{"compound": "Ga2La2Ge", "space_group": "C2/m, #12", "method": "DFT (r2SCAN)", "ε2 at 3 eV excluding the intraband (Drude) term": 14, "ε2 at 5 eV excluding the intraband (Drude) term": 8.4}